- AuLa$_2$Ge$_3$ [Imm2, orthorhombic]: r²SCAN V/N 23.9 Å3/atom
- CuN$_2$H$_4$ [C2/m, monoclinic]: r2SCAN+rVV10 V/N 7.9 Å3/atom
- Na3YSi6O15 [C2/m]: r²SCAN V/N 13.4 Å3/atom
- RuRh3Be16Al4 [P-43m]: r²SCAN V/N 9.4 Å3/atom